Calculated properties

r2SCAN predicts that Bi_Ge (site 1 of 2) in hexagonal Pd2Ge (No. 189) (x_Bi = 5.56%) has a density of states N(E) averaged over approximately EF ± 0.4 eV of 0.213 states/eV per atom.
HSEsol gives Cl_Se (site 4 of 4) in Pt3TeSSe4 (No. 156) (1 in every 16 substituted) a density of states N(E) averaged over approximately EF ± 0.4 eV of 0.202 states/eV per atom.
PBEsol predicts that Hf_Co in L21 MnCo2Si (1 in every 16 substituted) has a density of states N(E) averaged over approximately EF ± 0.4 eV of 0.492 states/eV per atom, a spin polarisation near the Fermi level of 15.76 %, a net spin magnetisation per cell of 38.2 Bohr magnetons and a highest spin moment of any atom of 2.937 Bohr magnetons.
r2SCAN predicts that Sc3CoAu2 (No. 123) has a density of states N(E) averaged over approximately EF ± 0.4 eV of 0.593 states/eV per atom, a spin polarisation near the Fermi level of 7.19 % and a highest spin moment of any atom of 1.418 Bohr magnetons.
BEEF-vdW gives HfPt4Se9Te (No. 156) a density of states N(E) averaged over approximately EF ± 0.4 eV of 0.253 states/eV per atom.
HSE06 predicts that Zr4NiGa (P4/mcc) has a density of states N(E) averaged over approximately EF ± 0.4 eV of 0.892 states/eV per atom and a largest normal-mode wavenumber at the simulation cell's Brillouin-zone center of 233.1 cm^-1.
PBEsol+D3 gives neutral Ga_Al (9-fold site) in Ca2GaAl2 (No. 12) (simulation box of 30 atoms) a density of states N(E) averaged over approximately EF ± 0.4 eV of 0.478 states/eV per atom.
rVV10 predicts that HfZrAsP (No. 187) has a density of states N(E) averaged over approximately EF ± 0.4 eV of 0.288 states/eV per atom.
LDA predicts that a 2D form of Pd2Te2SeS has a density of states N(E) averaged over approximately EF ± 0.4 eV of 0.458 states/eV per atom.
PBEsol predicts that neutral Cu_i in CuAsSe (No. 62) (simulation box of 24 atoms) has a density of states N(E) averaged over approximately EF ± 0.4 eV of 0.182 states/eV per atom.
SOGGA gives Sc3RuCo2Ga3 (No. 157) a density of states N(E) averaged over approximately EF ± 0.4 eV of 0.827 states/eV per atom, a spin polarisation near the Fermi level of -4.16 % and a highest spin moment of any atom of 0.285 Bohr magnetons.
r2SCAN predicts that neutral O_i in PtPd8 (No. 139) (simulation box of 27 atoms) has a density of states N(E) averaged over approximately EF ± 0.4 eV of 1.454 states/eV per atom.
r2SCAN gives BiAsSe (Pnma) a density of states N(E) averaged over approximately EF ± 0.4 eV of 0.078 states/eV per atom.
r2SCAN+SOC predicts that neutral Ge_Si (site 7 of 7) in Ti3WGeSi7 (No. 3) (simulation box of 36 atoms) has a density of states N(E) averaged over approximately EF ± 0.4 eV of 0.290 states/eV per atom.
HSEsol predicts that neutral V_S (site 2 of 4) in Pt2S2SeTe (No. 8) (simulation box of 36 atoms) has a density of states N(E) averaged over approximately EF ± 0.4 eV of 0.161 states/eV per atom.
GFN1-xTB (tight binding) predicts that Mo6AgSe8 Chevrel phase has a density of states N(E) averaged over approximately EF ± 0.4 eV of 1.089 states/eV per atom.